First-principles data

| crystal | symmetry | theory | remark | mixing energy relative to AuCu and TiCu in the P4/mmm structure [meV/atom] |
|---|---|---|---|---|
| Cu2AuTi | Fm-3m, #225 | LDA | doubtful: it includes the strain energy of another functional's geometry | -172.6 |